1. bare TiN(100) surface, C atom (in C6H18HfN3; bonded to 3 H and N; one of 6 alike) of the adsorbed product of the step Hf(NMe2)4 → Hf(NMe2)3* + NMe2*, adsorbate coverage of 0.86 per nm²: r2SCAN ΔSCF on r2SCAN+rVV10 geometries (remark: not checked against measurements; the program warned about the relaxation's electronic state; the product may have lower forms; the hole is probably overscreened in this small cell) work-function-corrected C 1s BE shift (adsorbate-free surface Φ added) relative to C bonded to 3 H and N in gas-phase TDMAHf -1.56 eV, final-state (screening) part of the C 1s shift (relative to C bonded to 3 H and N in gaseous Hf(NMe2)4, after adding the adsorbate-free surface's work function) -2.04 eV
2. hydroxylated α-cristobalite SiO2(101) (single silanols, 4.9 OH/nm²), C atom (in C12H29HfN3; bonded to H, N and C) of the adsorbed product of the step O-Hf(NEt2)3* + H → O-Hf(NEt2)2(NEtCHMe)* + H2 (earlier: Hf(NEt2)4 binds at O-H and loses NEt2 as HNEt2), adsorbate coverage of 0.61 per nm²: PBEsol ΔSCF on r2SCAN+rVV10 geometries (remark: not checked against measurements; the product may have lower forms; about the mean of a spin-split line) core-level C 1s binding-energy shift (relative to C bonded to 2 H, N and C in gaseous Hf(NEt2)4) -0.66 eV